We ran WC on a (101)-oriented surface of θ-Al2Cu (7.5 Å thick layer) and found that its electron work function is 4.50 eV.
We ran HSEsol on rubidium hexafluoroantimonate in R-3, rhombohedral and found that its computed band gap is 7.58 eV.
We ran PET-MAD-S 1.6 (machine-learned potential) on divanadium nitride in I41/amd, tetragonal and found that its enthalpy of formation is -1.04 eV atom⁻¹. Experiment gives V2N (P-31m) a formation enthalpy of -264.5 kJ/mol (298 K).
We ran PBE on the (110) surface of zinc-blende SnC in F-43m (7.2 Å film, hydrogen-capped) and found that its E_vac − E_VBM is 4.61 eV.